Task: estimate the SevenNet-0 (machine-learned potential) result for Na₂HgSnS₄ (I-4).
Answer: volume per atom 28.0 Å³/atom

Q: What does PET-MAD-S 1.6 (machine-learned potential) give for Na₂MgHgF₆ (R3) ([1-100] axis strained uniaxially by -0.5%)?
A: The volume per atom is 13.3 Å³/atom.

Task: estimate the DFT (PBEsol) result for BaTeS2 (P4mm).
Answer: volume per atom 27.2 Å³/atom

Task: estimate the SevenNet-l3i5 (machine-learned potential) result for K₂PdS₂ (Cmc2₁).
Answer: volume per atom 25.6 Å³/atom

Q: What does HSEsol give for AgCu₈ (I4/mmm)?
A: The volume per atom is 12.1 Å³/atom.

Task: estimate the r²SCAN+SOC result for Hf2Ge (I4/mcm) (-1% biaxial strain in the (001) plane).
Answer: volume per atom 18.9 Å³/atom

Q: What does DFT (PBEsol) give for AgSi₂P₃ (Imm2)?
A: The volume per atom is 19.1 Å³/atom.

Task: estimate the HSE12 result for Sr₂SbCl (R-3m).
Answer: volume per atom 35.1 Å³/atom